Calculated properties

Q: What does DFT (LDA) give for NaFe2BiO6 in R3 (in the ferromagnetic phase)?
A: The electronic DOS in a window of about ±0.2 eV centered on the Fermi energy is 0.399 states/eV per atom, the near-EF spin polarization is -14.90 % and the maximum spin magnetic moment on a single atom is 2.894 μ_B.

Q: What does DFT (LDA) give for MgLa3O in Pm-3m?
A: The electronic DOS in a window of about ±0.2 eV centered on the Fermi energy is 0.804 states/eV per atom.

Task: estimate the hybrid DFT (HSE06) result for Li3SbS4 in I4/mmm (6 GPa) (remark: doubtful: the average over energy may be far from the value at the Fermi level itself, and can even change the other way).
Answer: electronic DOS in a window of about ±0.2 eV centered on the Fermi energy 0.227 states/eV per atom

Task: estimate the DFT (LDA) result for Cu3In2Sb in P4/mmm.
Answer: electronic DOS in a window of about ±0.2 eV centered on the Fermi energy 0.336 states/eV per atom

Q: What does optB88-vdW give for GeSi6C in Amm2 (+1.5% strain applied along the [001] axis)?
A: The electronic DOS in a window of about ±0.2 eV centered on the Fermi energy is 0.072 states/eV per atom.

Task: estimate the HSE12s result for Nb3B4 in Immm (-1% biaxial strain parallel to (100)).
Answer: electronic DOS in a window of about ±0.2 eV centered on the Fermi energy 0.246 states/eV per atom, strain energy Es 4.387 meV/atom and average of the two in-plane principal stresses (tension taken as positive) -6.902 GPa

Task: estimate the LDA (VWN) result for ZrSeTe in P63mc.
Answer: electronic DOS in a window of about ±0.2 eV centered on the Fermi energy 0.258 states/eV per atom

Task: estimate the BEEF-vdW result for MnFe6Pd in Pmm2.
Answer: electronic DOS in a window of about ±0.2 eV centered on the Fermi energy 0.879 states/eV per atom, near-EF spin polarization -21.67 % and maximum spin magnetic moment on a single atom 3.078 μ_B